Within HSE03, rhombohedral In2GaAlO6 (indium gallium aluminum oxide) (R3) ((10-10) in-plane biaxial strain of +3%) is found to have a calculated Eg of 3.18 eV.